{"compound": "ScAl3O6", "space_group": "R3", "system": "neutral Al vacancy defect (VAl) (site 2 of 3), calculated in a cell of 40 atoms", "method": "DFT (PBE)", "total spin moment ms of the cell [μ_B]": 3, "maximum site-projected spin moment [μ_B]": 0.301}
{"compound": "β-beryllium oxide", "system": "neutral Be vacancy defect (VBe), calculated in a cell of 32 atoms", "method": "PBEsol+D3(BJ)", "total spin moment ms of the cell [μ_B]": 2, "maximum site-projected spin moment [μ_B]": 0.404}
{"compound": "lanthanum yttrium oxide", "space_group": "P-3m1", "system": "N substituting for O (NO) (next to 4 Y), 16.7% N doping", "method": "DFT (LDA)", "total spin moment ms of the cell [μ_B]": 1, "maximum site-projected spin moment [μ_B]": 0.560}
{"compound": "beta-indium monoselenide", "space_group": "P63/mmc", "system": "Sb substituting for Se (SbSe), 1-in-16 replacement", "method": "PBE+D3(BJ)", "remark": "doubtful: the moment doesn't fit the electron count, so bands are partly filled on this k-mesh", "total spin moment ms of the cell [μ_B]": 0.582, "maximum site-projected spin moment [μ_B]": 0.061}
{"compound": "CsCl-type IrGa", "space_group": "Pm-3m", "system": "Fe substituting for Ir (FeIr), 1-in-16 replacement", "method": "DFT (PBEsol)", "remark": "doubtful", "total spin moment ms of the cell [μ_B]": 0.323, "maximum site-projected spin moment [μ_B]": 0.564}
{"compound": "Ag2GaAlO4", "space_group": "P-3m1", "system": "Zn substituting for Al (ZnAl), 1-in-4 replacement", "method": "DFT (PBEsol)", "total spin moment ms of the cell [μ_B]": 0.957, "maximum site-projected spin moment [μ_B]": 0.059}
{"compound": "InTe", "system": "Cd substituting for In in a sheet, 1 in 18", "method": "DFT (LDA)", "remark": "doubtful: a missing or small moment may come from starting with too little spin, or none", "total spin moment ms of the cell [μ_B]": 0.000, "maximum site-projected spin moment [μ_B]": 0.000}
{"compound": "TiRuTe", "space_group": "F-43m", "system": "As substituting for Te (AsTe), 1-in-8 replacement", "method": "DFT (PBEsol)", "remark": "doubtful", "total spin moment ms of the cell [μ_B]": 0.306, "maximum site-projected spin moment [μ_B]": 0.035}
{"compound": "zinc-blende ZnS", "space_group": "F-43m", "system": "neutral Zn vacancy, 32-atom cell", "method": "DFT (PBE)", "remark": "doubtful: the moment doesn't fit the electron count, so bands are partly filled on this k-mesh", "total spin moment ms of the cell [μ_B]": 0.886, "maximum site-projected spin moment [μ_B]": 0.091}
{"compound": "Zn2GaAl3O8", "space_group": "R-3m", "system": "In substituting for Zn (InZn), 1-in-4 replacement", "method": "DFT (PBEsol)", "remark": "doubtful", "total spin moment ms of the cell [μ_B]": 0.113, "maximum site-projected spin moment [μ_B]": 0.031}
{"compound": "In2GaAl3N6", "space_group": "P3m1", "system": "Se substituting for N (SeN) (site 6 of 6), 16.7% Se doping", "method": "DFT (PBE)", "remark": "doubtful", "total spin moment ms of the cell [μ_B]": 0.120, "maximum site-projected spin moment [μ_B]": 0.111}
{"compound": "AlN", "space_group": "Fm-3m", "system": "Si substituting for Al, 1 in 27", "method": "DFT (r2SCAN)", "total spin moment ms of the cell [μ_B]": 0.999, "maximum site-projected spin moment [μ_B]": 0.346}
{"compound": "Sn3SiO8", "space_group": "R-3", "system": "N substituting for O (next to 3 Sn), 1 in 16", "method": "DFT (PBE)", "total spin moment ms of the cell [μ_B]": 1, "maximum site-projected spin moment [μ_B]": 0.612}
{"compound": "titanium dioxide (anatase)", "system": "N substituting for O (NO), 1-in-20 replacement", "method": "PBEsol+U", "total spin moment ms of the cell [μ_B]": 1, "maximum site-projected spin moment [μ_B]": 0.721}
{"compound": "YNbO4", "space_group": "P2/c", "system": "H substituting for O (4-fold site), 1 in 16", "method": "DFT (PBE)", "total spin moment ms of the cell [μ_B]": 1, "maximum site-projected spin moment [μ_B]": 0.432}
{"compound": "lead metaantimonate", "space_group": "P-31m", "system": "W substituting for Sb (WSb), 1-in-12 replacement", "method": "DFT (r2SCAN)", "total spin moment ms of the cell [μ_B]": 1}
{"compound": "NiAlF5", "space_group": "C2/m", "system": "Ge substituting for Al (GeAl), 1-in-4 replacement", "method": "DFT (r2SCAN)", "remark": "doubtful: the moment doesn't fit the electron count, so bands are partly filled on this k-mesh", "total spin moment ms of the cell [μ_B]": 0.613, "maximum site-projected spin moment [μ_B]": 1.765}
{"compound": "WMoS2Se2", "space_group": "P3m1", "system": "Sb substituting for Se (SbSe) (next to 3 W), 1-in-8 replacement", "method": "PBE+D3(BJ)", "remark": "doubtful: the moment doesn't fit the electron count, so bands are partly filled on this k-mesh", "total spin moment ms of the cell [μ_B]": 0.739, "maximum site-projected spin moment [μ_B]": 0.083}
{"compound": "BiSb3Te6", "system": "neutral Sb vacancy (site 2 of 3) in a sheet, 20-atom cell", "method": "AM05", "remark": "doubtful: the moment doesn't fit the electron count, so bands are partly filled on this k-mesh", "total spin moment ms of the cell [μ_B]": 0.864, "maximum site-projected spin moment [μ_B]": 0.258}
{"compound": "BAs", "system": "Ge substituting for As in a sheet, 1 in 16", "method": "PBE+D3", "remark": "doubtful", "total spin moment ms of the cell [μ_B]": 0.500, "maximum site-projected spin moment [μ_B]": 0.021}
{"compound": "tetragonal LiH2N", "system": "neutral Li vacancy defect (VLi) (14-fold site), calculated in a cell of 32 atoms", "method": "DFT (PBEsol)", "total spin moment ms of the cell [μ_B]": 1, "maximum site-projected spin moment [μ_B]": 0.077}
{"compound": "B20 CoSi", "space_group": "P213", "system": "Fe substituting for Co, 12.5% Fe", "method": "DFT (PBE)", "remark": "doubtful: the moment doesn't fit the electron count, so bands are partly filled on this k-mesh", "total spin moment ms of the cell [μ_B]": 0.829, "maximum site-projected spin moment [μ_B]": 0.348}
{"compound": "ferroelectric LiNbO3", "space_group": "R3c", "system": "neutral Nb vacancy, 40-atom cell", "method": "DFT (PBE)", "total spin moment ms of the cell [μ_B]": 5, "maximum site-projected spin moment [μ_B]": 0.827}
{"compound": "Na3BN2", "space_group": "P21/c", "system": "Hg substituting for B (HgB), 1-in-4 replacement", "method": "DFT (PBEsol)", "total spin moment ms of the cell [μ_B]": 1, "maximum site-projected spin moment [μ_B]": 0.362}
{"compound": "ordered Ge1.5Si1.5N4", "space_group": "R3", "system": "C substituting for N (CN) (next to 3 Si), 1-in-16 replacement", "method": "DFT (PBEsol)", "total spin moment ms of the cell [μ_B]": 1, "maximum site-projected spin moment [μ_B]": 0.215}
{"compound": "A-type Y2O3", "space_group": "P-3m1", "system": "As substituting for O (6-fold site), under +1% of biaxial strain in the (0001) plane, 1 in 18", "method": "DFT (PBE)", "total spin moment ms of the cell [μ_B]": 1, "maximum site-projected spin moment [μ_B]": 0.328}
{"compound": "GaAl2P3", "space_group": "P3m1", "system": "Ge substituting for Ga (GeGa), 25% Ge doping", "method": "DFT (PBEsol)", "remark": "doubtful", "total spin moment ms of the cell [μ_B]": 0.443, "maximum site-projected spin moment [μ_B]": 0.060}
{"compound": "HCdOCl", "space_group": "P63mc", "system": "neutral H vacancy defect (VH), calculated in a cell of 32 atoms", "method": "RPBE", "total spin moment ms of the cell [μ_B]": 1, "maximum site-projected spin moment [μ_B]": 0.851}
{"compound": "LiAg3I4", "space_group": "P-43m", "system": "Pd substituting for Li (PdLi), 1-in-4 replacement", "method": "HSE03", "remark": "doubtful", "total spin moment ms of the cell [μ_B]": 1}
{"compound": "In3GaSe2S2", "space_group": "P3m1", "system": "Pb substituting for In (PbIn) (site 1 of 3), 8.33% Pb doping", "method": "PBE+D3(BJ)", "remark": "doubtful: the moment doesn't fit the electron count, so bands are partly filled on this k-mesh", "total spin moment ms of the cell [μ_B]": 0.557, "maximum site-projected spin moment [μ_B]": 0.088}
{"compound": "ordered Cd0.5Zn0.5Te", "space_group": "P3m1", "system": "Bi substituting for Cd (BiCd), 1-in-9 replacement", "method": "DFT (PBEsol)", "remark": "doubtful", "total spin moment ms of the cell [μ_B]": 0.498, "maximum site-projected spin moment [μ_B]": 0.100}
{"compound": "Ba2ZrTiO6", "space_group": "P4mm", "system": "neutral O vacancy defect (VO) (next to 1 Ti), calculated in a cell of 30 atoms", "method": "DFT (PBEsol)", "remark": "doubtful: the moment doesn't fit the electron count, so bands are partly filled on this k-mesh", "total spin moment ms of the cell [μ_B]": 1.777, "maximum site-projected spin moment [μ_B]": 0.311}